Relaxed structures from a DFT study of As on Si's site next to interstitial C in SiC (P63mc)

They can include metastable forms and reference structures, such as a clean host or a free molecule. Learned potentials proposed many of the starting structures, and made any amorphous part.

A periodic cell (AsC201Si199, charge -1), relaxed in HSE06:
401
Lattice="15.3638 0 0 -7.6819 13.3055 0 0 0 20.1123" pbc="T T T"
Si 0 0.003 -0.002
Si 3.073 0.003 -0.002
Si 9.218 -0.001 -0.002
Si 12.29 0.001 -0.001
Si -1.537 2.664 -0.001
Si 1.537 2.664 0.001
Si 4.61 2.664 -0.001
Si -0.001 5.324 0
Si 3.074 5.324 0
Si 6.148 5.325 -0.002
Si 1.537 7.983 0
Si 0 10.644 0
Si 3.073 10.643 0
C 0 0.007 1.883
C 3.073 0.007 1.882
C 6.148 0.002 1.883
C 12.29 0.002 1.884
C -1.537 2.666 1.884
C 1.537 2.666 1.886
C 4.61 2.665 1.883
C 7.684 2.662 1.883
C 10.754 2.662 1.881
C -3.074 5.327 1.882
C -0.001 5.325 1.885
C 3.075 5.325 1.885
C 6.149 5.326 1.884
C 9.219 5.334 1.882
C -4.6 7.999 1.863
C -1.537 7.986 1.883
C 1.537 7.984 1.886
C 4.611 7.986 1.884
C 7.675 7.998 1.864
C 0.001 10.645 1.886
C 3.073 10.644 1.886
C -6.146 10.654 1.876
C -3.069 10.651 1.878
C 6.143 10.651 1.88
C 1.537 13.303 1.884
Si -0.001 1.78 2.515
Si 3.074 1.78 2.515
Si 6.145 1.776 2.51
Si 9.219 1.772 2.508
Si 12.292 1.776 2.511
Si -1.539 4.44 2.515
Si 1.537 4.44 2.516
Si 4.613 4.439 2.516
Si 7.685 4.438 2.514
Si 10.754 4.438 2.51
Si -3.077 7.103 2.511
Si -0.001 7.099 2.515
Si 3.076 7.099 2.516
Si 6.152 7.102 2.514
Si 9.22 7.131 2.483
Si -4.608 9.77 2.504
Si -1.538 9.76 2.514
Si 1.537 9.757 2.516
Si 4.612 9.759 2.515
Si 7.682 9.768 2.509
Si -6.146 12.426 2.512
Si -3.073 12.424 2.51
Si 0 12.418 2.515
Si 3.074 12.418 2.515
Si 6.146 12.423 2.511
C 9.222 7.167 4.34
C -0.002 1.784 4.407
C 3.076 1.784 4.407
C 6.143 1.772 4.4
C 9.22 1.76 4.401
C 12.292 1.773 4.402
C -1.542 4.441 4.405
C 1.537 4.442 4.406
C 4.616 4.439 4.404
C 7.693 4.431 4.409
C 10.747 4.431 4.401
C -3.079 7.104 4.403
C -0.002 7.099 4.406
C 3.077 7.099 4.406
C 6.155 7.102 4.404
C -4.606 9.787 4.389
C -1.539 9.76 4.405
C 1.537 9.756 4.408
C 4.613 9.759 4.406
C 7.68 9.78 4.394
C -6.146 12.434 4.401
C -3.075 12.428 4.397
C -0.001 12.414 4.407
C 3.075 12.414 4.408
C 6.147 12.427 4.399
Si -0.001 0.01 5.026
Si 3.073 0.01 5.026
Si 7.687 2.646 5.005
Si -1.541 2.669 5.03
Si 1.537 2.669 5.029
Si 4.615 2.669 5.033
Si 10.749 2.652 5.007
Si -0.004 5.325 5.028
Si 3.079 5.324 5.028
Si 6.16 5.328 5.032
Si 12.277 5.327 5.029
Si 9.222 5.407 4.958
Si -4.608 8.02 5.021
Si -1.542 7.985 5.03
Si 1.538 7.981 5.029
Si 4.618 7.984 5.032
Si 7.684 8.01 5.035
Si -0.002 10.639 5.031
Si 3.077 10.638 5.031
Si -6.146 10.661 5.023
Si -3.074 10.658 5.025
Si 6.148 10.655 5.028
Si -1.541 13.301 5.024
Si 1.537 13.292 5.033
Si 4.613 13.301 5.025
C 9.254 5.805 6.705
C 0 0.014 6.912
C 3.072 0.013 6.912
C 7.615 2.506 6.887
C 10.813 2.536 6.895
C 1.537 2.668 6.915
C 4.627 2.665 6.92
C 13.813 2.665 6.918
C -0.004 5.322 6.913
C 3.079 5.322 6.913
C 6.163 5.321 6.904
C 12.274 5.321 6.909
C -1.538 7.985 6.915
C 1.538 7.976 6.914
C 4.612 7.986 6.916
C -4.563 8.109 6.895
C 7.64 8.076 6.91
C -0.003 10.63 6.917
C 3.077 10.63 6.917
C -6.147 10.676 6.908
C -3.065 10.673 6.908
C 6.139 10.669 6.91
C -1.564 13.264 6.907
C 1.537 13.266 6.923
C 4.632 13.27 6.908
Si 1.536 0.895 7.541
Si 4.609 0.887 7.544
Si 13.827 0.887 7.544
Si -0.006 3.55 7.543
Si 3.082 3.549 7.542
Si -1.547 6.206 7.543
Si 1.538 6.203 7.542
Si 4.624 6.207 7.54
Si 7.669 6.275 7.54
Si 10.795 6.344 7.504
Si -3.055 8.92 7.542
Si 0 8.857 7.544
Si 3.076 8.857 7.544
Si 6.135 8.91 7.545
Si 9.212 8.901 7.536
Si -4.608 11.545 7.54
Si -1.544 11.516 7.546
Si 1.538 11.498 7.549
Si 4.616 11.517 7.546
Si 7.679 11.545 7.54
Si 7.64 0.778 7.551
Si 10.792 0.792 7.552
Si 6.178 3.556 7.561
Si 12.272 3.554 7.562
As 9.201 3.161 7.713
C 9.075 4.889 7.814
C 7.658 0.824 9.443
C 10.776 0.828 9.443
C 1.536 0.889 9.435
C 4.611 0.884 9.438
C 13.825 0.884 9.438
C -0.004 3.545 9.435
C 3.077 3.545 9.435
C 12.267 3.537 9.449
C -1.536 6.202 9.432
C 1.536 6.201 9.434
C 4.606 6.203 9.431
C 7.624 6.301 9.444
C 10.797 6.274 9.401
C -3.066 8.887 9.435
C 0 8.858 9.435
C 3.072 8.859 9.436
C 6.133 8.894 9.438
C 9.217 8.889 9.436
C -4.608 11.539 9.434
C -1.541 11.514 9.439
C 1.536 11.507 9.439
C 4.611 11.518 9.439
C 7.68 11.539 9.435
C 6.172 3.54 9.451
C 9.216 3.297 9.636
Si 9.203 5.261 9.706
Si 12.268 5.337 10.045
Si 0.001 0.002 10.057
Si 3.072 0.002 10.057
Si 7.635 2.568 10.142
Si 10.798 2.57 10.141
Si 1.537 2.662 10.055
Si 4.617 2.662 10.057
Si 13.821 2.66 10.058
Si -0.004 5.321 10.053
Si 3.076 5.321 10.053
Si 6.164 5.342 10.053
Si -4.608 7.998 10.056
Si -1.544 7.979 10.052
Si 1.536 7.974 10.055
Si 4.615 7.98 10.053
Si 7.671 8.014 10.071
Si -3.077 10.642 10.06
Si -0.004 10.629 10.058
Si 3.076 10.629 10.059
Si 6.146 10.646 10.06
Si -6.146 10.65 10.054
Si -1.553 13.273 10.067
Si 1.535 13.276 10.064
Si 4.624 13.276 10.067
C 0 0 11.945
C 3.071 0 11.945
C 1.536 2.66 11.942
C 4.608 2.656 11.947
C 13.828 2.656 11.946
C -0.003 5.318 11.941
C 3.074 5.318 11.942
C 6.147 5.318 11.941
C 9.217 5.297 11.86
C 12.285 5.318 11.934
C -1.539 7.978 11.941
C 1.536 7.977 11.942
C 4.611 7.979 11.942
C 10.751 7.985 11.942
C -6.146 10.648 11.944
C -3.078 10.64 11.947
C -0.003 10.636 11.945
C 3.074 10.636 11.946
C 6.149 10.643 11.949
C 1.536 13.292 11.95
C 7.657 2.628 11.999
C 10.777 2.629 11.998
C 7.683 7.994 11.955
C -1.546 13.293 11.955
C 4.616 13.294 11.954
Si 7.704 4.439 12.542
Si 10.729 4.439 12.541
Si 9.216 7.055 12.526
Si 0.001 1.774 12.571
Si 3.071 1.774 12.571
Si 6.128 1.759 12.601
Si 9.217 1.759 12.59
Si 12.306 1.76 12.6
Si -1.546 4.434 12.565
Si 1.536 4.435 12.569
Si 4.616 4.434 12.568
Si -3.082 7.091 12.561
Si -0.004 7.092 12.567
Si 3.075 7.092 12.568
Si 6.153 7.092 12.565
Si -4.616 9.75 12.571
Si -1.542 9.75 12.57
Si 1.536 9.75 12.571
Si 4.614 9.751 12.571
Si 7.687 9.755 12.577
Si -6.146 12.418 12.572
Si -3.08 12.41 12.577
Si -0.004 12.409 12.576
Si 3.076 12.409 12.576
Si 6.151 12.411 12.578
C 9.218 7.086 14.443
C 0.001 1.773 14.465
C 3.071 1.773 14.465
C 6.135 1.764 14.484
C 9.218 1.764 14.477
C 12.3 1.765 14.483
C -1.538 4.432 14.461
C 1.536 4.434 14.462
C 4.609 4.431 14.463
C 7.682 4.43 14.453
C 10.753 4.43 14.453
C -3.074 7.092 14.457
C -0.001 7.093 14.461
C 3.073 7.093 14.462
C 6.145 7.093 14.46
C -4.612 9.755 14.464
C -1.539 9.753 14.463
C 1.536 9.753 14.464
C 4.611 9.754 14.464
C 7.684 9.758 14.468
C -6.146 12.418 14.465
C -3.077 12.414 14.468
C -0.002 12.413 14.468
C 3.074 12.414 14.468
C 6.148 12.415 14.469
Si 0.001 -0.001 15.085
Si 3.071 -0.001 15.085
Si -1.533 2.66 15.089
Si 1.536 2.661 15.084
Si 4.605 2.66 15.09
Si 7.679 2.66 15.082
Si 10.756 2.661 15.081
Si -0.002 5.32 15.081
Si 3.074 5.32 15.082
Si 6.15 5.318 15.076
Si 9.218 5.317 15.07
Si 12.285 5.318 15.075
Si -1.54 7.978 15.079
Si 1.536 7.979 15.082
Si 4.612 7.978 15.08
Si 7.687 7.976 15.071
Si 10.748 7.975 15.07
Si -6.146 10.643 15.084
Si -3.077 10.639 15.083
Si -0.002 10.639 15.084
Si 3.074 10.639 15.084
Si 6.148 10.641 15.085
Si -1.541 13.298 15.092
Si 1.536 13.299 15.09
Si 4.612 13.299 15.092
C 0 0.001 16.972
C 3.072 0.001 16.971
C -1.535 2.662 16.974
C 1.536 2.662 16.971
C 4.607 2.662 16.975
C 7.681 2.66 16.971
C 10.755 2.66 16.97
C 0 5.321 16.969
C 3.073 5.321 16.97
C 6.146 5.321 16.966
C 9.218 5.32 16.963
C 12.29 5.321 16.965
C -1.536 7.981 16.966
C 1.536 7.981 16.969
C 4.609 7.981 16.967
C 7.683 7.982 16.962
C 10.754 7.981 16.962
C -6.145 10.646 16.969
C -3.073 10.644 16.969
C 0 10.641 16.971
C 3.073 10.641 16.971
C 6.145 10.644 16.97
C -1.537 13.302 16.976
C 1.536 13.301 16.974
C 4.609 13.302 16.976
Si 1.536 0.888 17.599
Si 4.609 0.887 17.6
Si 7.682 0.887 17.599
Si 10.754 0.886 17.599
Si 13.827 0.887 17.6
Si 0 3.549 17.6
Si 3.072 3.549 17.6
Si 6.146 3.549 17.598
Si 9.218 3.549 17.595
Si 12.29 3.549 17.597
Si -1.538 6.208 17.595
Si 1.536 6.208 17.597
Si 4.611 6.208 17.596
Si 7.683 6.208 17.592
Si 10.753 6.208 17.591
Si -3.073 8.869 17.591
Si -0.001 8.867 17.597
Si 3.073 8.867 17.598
Si 6.146 8.869 17.592
Si 9.218 8.87 17.59
Si -4.609 11.532 17.597
Si -1.536 11.528 17.599
Si 1.536 11.528 17.6
Si 4.609 11.529 17.6
Si 7.682 11.532 17.597
C 1.536 0.89 19.49
C 4.61 0.889 19.491
C 7.683 0.888 19.49
C 10.754 0.888 19.49
C 13.826 0.889 19.491
C 0 3.55 19.491
C 3.072 3.55 19.492
C 6.146 3.55 19.49
C 9.218 3.551 19.488
C 12.291 3.55 19.489
C -1.536 6.21 19.488
C 1.537 6.21 19.49
C 4.61 6.21 19.489
C 7.682 6.212 19.484
C 10.755 6.212 19.484
C -3.069 8.874 19.48
C 0.001 8.87 19.489
C 3.073 8.87 19.49
C 6.143 8.874 19.481
C 9.219 8.874 19.481
C -4.608 11.535 19.488
C -1.534 11.532 19.489
C 1.537 11.53 19.491
C 4.607 11.532 19.491
C 7.681 11.535 19.488
Si 6.147 0.001 20.11
Si 7.683 2.663 20.109
Si 10.754 2.663 20.108
Si -3.074 5.325 20.109
Si 9.218 5.327 20.108
Si -4.605 7.99 20.098
Si -1.537 7.985 20.109
Si 4.611 7.984 20.11
Si 7.679 7.989 20.099
Si -6.146 10.648 20.106
Si -3.071 10.646 20.107
Si 6.145 10.646 20.108

A periodic cell (AsC201Si199, charge +1, net moment 2 μB), relaxed in DD-r2SCAN (15.1% exact exchange):
401
Lattice="15.3472 0 0 -7.6736 13.291 0 0 0 20.0951" pbc="T T T"
Si 3.066 0.002 0.001
Si 6.136 0.002 -0.002
Si 3.063 5.318 -0.001
Si 4.598 7.978 -0.001
Si -3.072 10.635 -0.002
Si 6.134 10.638 -0.001
C 13.714 2.715 1.756
C -0.003 0.009 1.861
C 3.069 0.001 1.893
C 6.139 0.001 1.884
C 9.206 0.003 1.881
C 12.276 0.006 1.882
C 1.525 2.657 1.861
C 4.597 2.661 1.88
C 7.66 2.665 1.875
C 10.707 2.674 1.86
C -0.006 5.315 1.882
C 3.058 5.311 1.89
C 6.13 5.32 1.882
C 9.192 5.326 1.875
C 12.246 5.34 1.86
C -1.539 7.975 1.881
C 1.532 7.974 1.883
C 4.599 7.978 1.886
C 7.666 7.98 1.882
C 10.73 7.984 1.875
C -3.07 10.633 1.884
C 0 10.633 1.883
C 3.069 10.636 1.883
C 6.138 10.645 1.89
C 9.202 10.638 1.88
Si -0.096 1.828 2.275
Si 12.233 1.787 2.445
Si -1.57 4.462 2.445
Si 3.07 1.77 2.516
Si 6.135 1.774 2.509
Si 9.186 1.777 2.499
Si 1.526 4.414 2.515
Si 4.6 4.43 2.512
Si 7.662 4.435 2.507
Si 10.72 4.444 2.495
Si -3.085 7.106 2.499
Si -0.003 7.091 2.506
Si 3.066 7.086 2.511
Si 6.134 7.091 2.511
Si 9.199 7.096 2.507
Si -4.607 9.749 2.509
Si -1.533 9.747 2.51
Si 1.535 9.747 2.51
Si 4.604 9.751 2.511
Si 7.672 9.75 2.512
Si -6.137 12.406 2.516
Si -3.064 12.402 2.514
Si 0 12.404 2.51
Si 3.066 12.406 2.506
Si 6.149 12.421 2.515
C -0.427 2.019 4.017
C 3.199 1.756 4.407
C 6.175 1.764 4.401
C 9.181 1.769 4.393
C 12.142 1.772 4.367
C 1.541 4.391 4.421
C 4.614 4.429 4.406
C 7.668 4.432 4.401
C 10.722 4.443 4.395
C -1.602 4.548 4.367
C -3.08 7.114 4.393
C 0.005 7.078 4.399
C 3.071 7.083 4.404
C 6.138 7.089 4.404
C 9.204 7.092 4.401
C -4.579 9.72 4.401
C -1.52 9.738 4.401
C 1.543 9.742 4.402
C 4.61 9.748 4.404
C 7.68 9.739 4.406
C -6.06 12.301 4.407
C -3.039 12.387 4.404
C 0.015 12.397 4.401
C 3.081 12.406 4.399
C 6.176 12.419 4.421
C 0.545 1.458 4.771
Si 4.679 2.659 5.032
Si 7.674 2.661 5.025
Si 10.655 2.678 5.025
As 13.6 2.781 5.003
Si 0.016 5.318 5.027
Si 3.084 5.317 5.032
Si 6.141 5.321 5.027
Si 9.19 5.327 5.023
Si 12.216 5.383 5.025
Si -1.531 7.973 5.021
Si 1.54 7.972 5.024
Si 4.607 7.973 5.026
Si 7.67 7.971 5.027
Si 10.741 7.974 5.025
Si -6.102 10.568 5.032
Si -3.053 10.619 5.025
Si 0.01 10.627 5.023
Si 3.074 10.629 5.024
Si 6.146 10.62 5.032
Si -4.561 13.266 5.029
Si -1.514 13.284 5.025
Si 1.539 13.288 5.021
Si 4.611 13.277 5.027
Si 1.786 2.675 5.153
Si 7.785 13.065 5.153
C 12.286 -0.001 6.903
C -1.521 2.65 6.91
C 4.631 2.66 6.921
C 7.684 2.658 6.91
C 10.742 2.66 6.905
C 0.005 5.31 6.903
C 3.083 5.316 6.918
C 6.145 5.316 6.913
C 9.209 5.316 6.909
C 12.276 5.316 6.905
C -4.598 7.966 6.91
C -1.529 7.968 6.905
C 1.54 7.97 6.907
C 4.608 7.972 6.909
C 7.677 7.97 6.913
C -3.06 10.625 6.909
C 0.008 10.629 6.907
C 3.075 10.631 6.907
C 6.146 10.622 6.918
C 9.221 10.609 6.921
C -4.589 13.283 6.914
C -1.523 13.287 6.909
C 1.543 13.289 6.905
C 1.605 2.672 6.998
C 7.696 13.223 6.998
Si 13.827 0.843 7.543
Si 4.621 0.884 7.545
Si 7.682 0.884 7.539
Si 10.745 0.883 7.538
Si 6.157 3.545 7.549
Si 9.207 3.548 7.545
Si 0.045 3.553 7.543
Si -1.531 6.202 7.538
Si 1.547 6.203 7.541
Si 4.614 6.206 7.544
Si 7.676 6.201 7.543
Si 10.739 6.202 7.545
Si 9.216 8.845 7.549
Si -3.064 8.855 7.539
Si 0.006 8.858 7.537
Si 3.074 8.858 7.539
Si 6.141 8.85 7.544
Si -4.594 11.506 7.545
Si -1.526 11.514 7.538
Si 1.54 11.516 7.537
Si 4.61 11.508 7.541
Si 1.563 0.87 7.574
Si 3.122 3.561 7.594
Si 12.258 3.556 7.553
Si 7.686 11.465 7.594
C 1.549 0.878 9.45
C 4.613 0.884 9.434
C 7.681 0.884 9.427
C 10.75 0.884 9.424
C 13.822 0.884 9.424
C 0.007 3.537 9.424
C 6.151 3.544 9.435
C 9.215 3.543 9.43
C 12.285 3.54 9.426
C -1.529 6.198 9.424
C 1.541 6.198 9.428
C 4.611 6.203 9.432
C 7.678 6.2 9.431
C 10.748 6.198 9.43
C -3.064 8.855 9.427
C 0.005 8.857 9.425
C 3.074 8.858 9.427
C 6.142 8.855 9.432
C 9.215 8.851 9.435
C -4.598 11.512 9.434
C -1.529 11.516 9.427
C 1.54 11.517 9.425
C 4.612 11.516 9.428
C 3.094 3.55 9.463
C 7.681 11.494 9.463
Si 0.006 5.315 10.049
Si -1.529 7.973 10.048
Si 1.539 7.973 10.05
Si 0.005 10.63 10.049
Si 3.073 10.63 10.05
Si 1.539 13.287 10.048
Si 4.608 13.287 10.049
Si -1.526 2.653 10.051
Si 1.55 2.655 10.058
Si 4.622 2.655 10.067
Si 7.681 2.655 10.054
Si 10.745 2.654 10.051
Si -3.064 5.317 10.051
Si 3.08 5.321 10.065
Si 6.145 5.316 10.056
Si 9.211 5.315 10.053
Si -4.598 7.97 10.054
Si 4.608 7.973 10.054
Si 7.677 7.97 10.056
Si -6.127 10.619 10.067
Si -3.062 10.628 10.051
Si 6.14 10.621 10.065
Si -7.663 13.28 10.058
Si -4.591 13.283 10.061
Si -1.527 13.287 10.051
C -1.531 2.656 11.929
C 1.539 2.658 11.936
C 4.612 2.655 11.943
C 7.677 2.656 11.934
C 10.747 2.656 11.929
C -3.066 5.314 11.929
C 0.004 5.314 11.929
C 3.073 5.319 11.942
C 6.141 5.316 11.936
C 9.21 5.315 11.933
C -4.6 7.972 11.934
C -1.531 7.972 11.93
C 1.538 7.973 11.932
C 4.606 7.974 11.936
C 7.675 7.973 11.936
C -6.132 10.628 11.943
C -3.065 10.63 11.933
C 0.004 10.631 11.931
C 3.072 10.631 11.932
C 6.138 10.628 11.942
C -7.671 13.288 11.936
C -4.597 13.287 11.939
C -1.53 13.288 11.933
C 1.539 13.289 11.929
C 4.608 13.289 11.929
Si 0.004 1.77 12.561
Si 3.075 1.769 12.565
Si 6.144 1.768 12.566
Si 9.21 1.769 12.559
Si 12.28 1.77 12.558
Si -1.532 4.429 12.558
Si 1.538 4.431 12.563
Si 4.608 4.43 12.567
Si 7.675 4.429 12.562
Si 10.744 4.43 12.558
Si -3.066 7.089 12.559
Si 0.003 7.088 12.559
Si 3.072 7.09 12.566
Si 6.14 7.088 12.565
Si 9.21 7.088 12.562
Si -4.598 9.744 12.566
Si -1.531 9.745 12.561
Si 1.537 9.746 12.561
Si 4.604 9.744 12.566
Si 7.676 9.744 12.567
Si -6.134 12.402 12.565
Si -3.063 12.401 12.565
Si 0.004 12.402 12.561
Si 3.071 12.403 12.559
Si 6.141 12.402 12.563
C -0.001 1.772 14.448
C 9.206 1.771 14.445
C 12.276 1.772 14.444
C -1.535 4.432 14.444
C 1.534 4.431 14.45
C 7.672 4.43 14.45
C 10.742 4.431 14.445
C -3.069 7.092 14.445
C 0 7.09 14.447
C 9.208 7.09 14.45
C -1.534 9.747 14.45
C 0 12.404 14.45
C 3.069 12.404 14.447
C 6.138 12.405 14.45
C 3.07 1.771 14.451
C 6.139 1.77 14.452
C 4.604 4.43 14.453
C 3.069 7.09 14.453
C 6.138 7.089 14.453
C -4.602 9.748 14.452
C 1.535 9.747 14.45
C 4.602 9.746 14.453
C 7.673 9.747 14.453
C -6.138 12.405 14.451
C -3.068 12.404 14.452
Si 0 0 15.067
Si 3.071 -0.001 15.071
Si 6.139 -0.001 15.072
Si 9.207 0 15.068
Si 12.275 0 15.066
Si -1.537 2.659 15.062
Si 1.535 2.659 15.067
Si 4.604 2.657 15.071
Si 7.672 2.658 15.069
Si 10.738 2.657 15.06
Si -3.071 5.321 15.06
Si -0.001 5.319 15.066
Si 3.069 5.318 15.071
Si 6.137 5.317 15.072
Si 9.206 5.318 15.066
Si -4.605 7.977 15.069
Si -1.535 7.976 15.068
Si 1.534 7.976 15.071
Si 4.603 7.975 15.074
Si 7.672 7.976 15.072
Si -6.138 10.633 15.071
Si -3.068 10.633 15.073
Si 0 10.633 15.071
Si 3.068 10.633 15.071
Si 6.137 10.633 15.071
C 12.272 0.001 16.948
C 15.345 0.001 16.949
C 1.532 2.66 16.949
C 10.731 2.659 16.939
C 13.804 2.663 16.944
C -3.076 5.327 16.939
C -0.004 5.321 16.948
C 9.202 5.32 16.948
C 3.068 0.001 16.954
C 6.136 0.001 16.956
C 9.204 0.001 16.952
C 4.601 2.658 16.954
C 7.667 2.659 16.951
C 3.066 5.319 16.954
C 6.134 5.319 16.955
C -4.608 7.98 16.951
C -1.538 7.978 16.952
C 1.532 7.977 16.955
C 4.601 7.977 16.958
C 7.669 7.978 16.955
C -6.141 10.636 16.954
C -3.071 10.635 16.956
C -0.002 10.634 16.955
C 3.066 10.635 16.955
C 6.135 10.635 16.954
Si 12.258 3.556 17.549
Si 1.534 0.887 17.574
Si 4.601 0.887 17.583
Si 7.67 0.888 17.581
Si 10.738 0.889 17.574
Si 13.806 0.886 17.565
Si -0.003 3.549 17.565
Si 3.068 3.547 17.576
Si 6.134 3.547 17.58
Si 9.198 3.549 17.571
Si -1.54 6.206 17.574
Si 1.531 6.205 17.58
Si 4.599 6.205 17.584
Si 7.667 6.206 17.58
Si 10.734 6.209 17.571
Si -3.073 8.863 17.581
Si -0.003 8.863 17.582
Si 3.066 8.863 17.583
Si 6.135 8.864 17.584
Si 9.204 8.864 17.58
Si -4.606 11.521 17.583
Si -1.537 11.52 17.584
Si 1.532 11.521 17.582
Si 4.6 11.521 17.58
Si 7.67 11.519 17.576
C 12.237 3.568 19.421
C 1.533 0.887 19.464
C 4.6 0.888 19.475
C 7.669 0.889 19.472
C 10.737 0.892 19.467
C 13.803 0.892 19.454
C -0.01 3.549 19.454
C 3.067 3.549 19.465
C 6.13 3.549 19.47
C 9.19 3.553 19.46
C -1.543 6.205 19.467
C 1.529 6.204 19.472
C 4.596 6.206 19.476
C 7.662 6.209 19.47
C 10.726 6.214 19.46
C -3.075 8.863 19.472
C -0.004 8.862 19.473
C 3.064 8.864 19.474
C 6.132 8.866 19.476
C 9.2 8.867 19.47
C -4.608 11.522 19.475
C -1.538 11.521 19.475
C 1.531 11.522 19.473
C 4.6 11.523 19.472
C 7.668 11.518 19.465
Si 13.762 2.687 20.005
Si 9.203 0.003 20.089
Si 12.273 0.004 20.081
Si 1.536 2.664 20.066
Si 4.599 2.661 20.091
Si 7.662 2.663 20.086
Si 10.72 2.671 20.067
Si -0.005 5.319 20.081
Si 6.131 5.32 20.091
Si 9.195 5.324 20.083
Si 12.255 5.33 20.067
Si -1.54 7.978 20.089
Si 1.53 7.977 20.092
Si 7.666 7.98 20.091
Si 10.733 7.982 20.086
Si -0.003 10.635 20.092
Si 3.065 10.635 20.092
Si 9.204 10.636 20.091
Si 7.67 13.287 20.066
